| compound | space group | theory | result |
|---|---|---|---|
| La₂Pt₃Ge(10-14) slab | R-3m | r2SCAN | surface formation energy 1.02 J/m² |
| Ge₃As₂P | C2/m | r2SCAN | static dielectric constant for point-charge screening 10.9 |